| compound | case | theory | remark | core-level As 3d5/2 binding-energy shift (relative to the substrate's own line) [eV] |
|---|---|---|---|---|
| bare GaAs (110) substrate | surface As atom (bonded to H and 3 Ga; 0.4 Å below the adsorbate-free surface's top heavy atom) beside the adsorbed product of the step H2S → SH* + H* (H2S dissociates at a bond to H), coverage 0.74 per nm² | PBEsol ΔSCF on r2SCAN+rVV10 geometries | its lab check passed, but had no case like this; the product may have lower forms | 0.54 |